Computed values

* CsCuTiSe3 [P21/m]: HSE06 median of the energy distribution of optical transitions 4.049 eV
* (110) tetragonal copper silicide Cu$_4$Si surface [I4/m], 11.9 Å film: LDA average DOS within approximately ±0.2 eV of the Fermi level 0.299 states/eV per atom
* monoclinic zirconium sulfide Zr$_2$S$_3$ [C2/m], neutral S vacancy defect (site 2 of 2), 30-atom cell: PBEsol average DOS within approximately ±0.4 eV of the Fermi level 0.406 states/eV per atom
* TaGa2Al [I4/mmm], (100) surface, 15.2 Å film: LDA workfunction 4.47 eV
* (0001) hexagonal UPt$_3$ surface, 7.4 Å film: HSE06 magnetic moment per atom 0.43 μB per atom
* tetragonal yttrium tantalum cobalt boride YTaCo$_4$B$_4$ [P4/mmm], neutral Ta vacancy defect, 40-atom cell, from the pure elements: r²SCAN formation energy 3.89 eV
* rhombohedral intermetallic RhPt$_3$ [R-3m]: PBEsol average volume per atom 14.7 Å^3/atom
* (100) orthorhombic lead tin sulfide Pb$_2$SnS$_3$ surface [Immm], 4.1 Å film: PBEsol E$_{vac}$ − E$_{CBM}$ 3.25 eV
* tetragonal yttrium vanadium selenide YVSe$_4$ [I4$_1$/a]: vdW-DF average volume per atom 27.1 Å^3/atom
* orthorhombic zinc zirconium germanide Zn$_2$ZrGe$_2$ [Cmcm]: PET-OMAD-S (machine-learned potential) enthalpy of formation -0.42 eV atom⁻¹
* (10-11) rhombohedral intermetallic Co$_4$Cu surface [R-3m], 8.5 Å film: SevenNet-0 (machine-learned potential) surface formation energy 2.33 J/m2
* (100) orthorhombic lead tin telluride PbSn$_2$Te$_3$ surface [Immm], 4.5 Å film: HSE06 ionization potential (IP) 4.78 eV